Task: estimate the r²SCAN+rVV10 result for a free-standing (100) slab of antipolar orthorhombic (Pbca) ZrO2 with 6 cation layers (clean surfaces, biaxial strain ε = -3%, indices of the 10.1 × 5.3 × 5.1 Å bulk cell) (remark: not checked against measurements; it may have no barrier to the lower form; only metastable; the k-mesh can miss a band edge).
Answer: electron affinity (EA) from the bulk conduction band minimum, higher-vacuum-level face 3.64 eV and electron affinity χ of the lower-E_vac face, referenced to the bulk conduction band minimum 3.61 eV

Task: estimate the one-shot HSE06 on r²SCAN+rVV10 orbitals and geometries result for an unsupported 8-cation-layer Hf0.5Zr0.5O2 (100) slab cleaved from the tetragonal P42/nmc phase (indexed with a = 3.6 Å, b = 3.6 Å, c = 5.2 Å, Hf and Zr on alternating planes, each surface with 3 × (2 F in place of one O) per 37 Å²) (remark: not checked against measurements; it may have no barrier to the lower form; only metastable; the k-mesh can miss a band edge).
Answer: EEA on the low-vacuum-level side of the slab 4.62 eV

Q: What does r²SCAN+rVV10 give for an isolated TiO2(100) slab of 8 cation layers cleaved from bulk anatase (I41/amd) (2×1 cell, 2 × (O → 2 Cl) on each face, 72 Å² cell) (remark: not checked against measurements; the k-mesh can miss a band edge)?
A: The depth of the bulk conduction band minimum below the mean vacuum level of the two faces is 6.25 eV.

Task: estimate the one-shot HSE06 on r²SCAN+rVV10 orbitals and geometries result for a free-standing (110) film of 2 cation layers cut from α-PbO2-type (Pbcn) SnO2 (indexed on a 4.7 × 5.7 × 5.2 Å cell, bare) (remark: not checked against measurements; the k-mesh can miss a band edge).
Answer: depth of the bulk conduction band minimum below the mean vacuum level of the two faces 5.77 eV

Task: estimate the one-shot HSE06 on r²SCAN+rVV10 orbitals and geometries result for a freestanding (011)-oriented HfO2 thin film 8 cation layers thick, cut from the ferroelectric orthorhombic Pca2_1 phase (uncapped clean surfaces, c-axis polar) (remark: not checked against measurements; it may have no barrier to the lower form; only metastable; the k-mesh can miss a band edge).
Answer: bulk-referenced electron affinity (positive polarization face) -0.20 eV and electron affinity from the bulk CBM at the negative polar surface 1.86 eV